Task: estimate the PET-OMat-S (machine-learned potential) result for orthorhombic ordered In0.875Al0.125Sb [Amm2, no. 38].
Answer: polycrystalline shear modulus in the Voigt-Reuss-Hill approximation 17.67 GPa, Young's modulus (Voigt–Reuss–Hill average) 46.44 GPa, Hill-averaged Poisson ratio 0.314, H_V (empirical estimate) 2.668 GPa, longitudinal wave velocity of the polycrystalline aggregate 3.525 km s⁻¹ and polycrystalline transverse sound velocity 1.835 km s⁻¹